Calculated properties

Calculations on SrAg3Au8 (R3m) with r2SCAN yield a states at Fermi level with spin-orbit coupling of 0.24 per eV per atom.
Calculations on La4NiPt3 (Pmm2) with r2SCAN yield a states at Fermi level with spin-orbit coupling of 0.72 per eV per atom and a cohesive energy with spin-orbit coupling of 5.42 eV/atom.
Calculations on Ca2GaGe3Ir2 (Cm) with r2SCAN yield a states at Fermi level with spin-orbit coupling of 0.38 per eV per atom.
With r2SCAN, we obtain for MnTa2V (P4/mmm) a states at Fermi level with spin-orbit coupling of 0.68 per eV per atom and a cohesive energy with spin-orbit coupling of 5.79 eV/atom.
Calculations on LaPdPtGa (P-6m2) with r2SCAN yield a states at Fermi level with spin-orbit coupling of 0.47 per eV per atom.
With r2SCAN, we obtain for Fe4HfY (F-43m) a states at Fermi level with spin-orbit coupling of 0.30 per eV per atom and a cohesive energy with spin-orbit coupling of 4.84 eV/atom.
Calculations on LiLa2Te4 (P21/m) with r2SCAN+rVV10 yield a states at Fermi level with spin-orbit coupling of 0.11 per eV per atom.
With r2SCAN, we obtain for WFe4Al3 (P4/mmm) a states at Fermi level with spin-orbit coupling of 0.51 per eV per atom and a cohesive energy with spin-orbit coupling of 4.71 eV/atom.
Calculations on Co3Se2Te2 (C2/m) with r2SCAN yield a states at Fermi level with spin-orbit coupling of 0.32 per eV per atom.
With r2SCAN, we obtain for Au2Pd7 (P-31m) a states at Fermi level with spin-orbit coupling of 1.21 per eV per atom.
With r2SCAN, we obtain for IrMgSrZn2 (P4/mmm) a states at Fermi level with spin-orbit coupling of 0.38 per eV per atom.
Calculations on IrRhTi6 (Cmmm) with r2SCAN yield a states at Fermi level with spin-orbit coupling of 0.57 per eV per atom and a cohesive energy with spin-orbit coupling of 5.45 eV/atom.
With r2SCAN, we obtain for Ir3La2NiSb4 (P-4m2) a states at Fermi level with spin-orbit coupling of 0.67 per eV per atom.
Calculations on Ca2PtSi2 (C2/m) with r2SCAN yield a states at Fermi level with spin-orbit coupling of 0.33 per eV per atom and a cohesive energy with spin-orbit coupling of 4.57 eV/atom.
Calculations on Bi2Ga4In5 (C2/m) with r2SCAN yield a states at Fermi level with spin-orbit coupling of 0.36 per eV per atom.
Calculations on SeTe2 (Cmcm) with r2SCAN+rVV10 yield a states at Fermi level with spin-orbit coupling of 0.60 per eV per atom.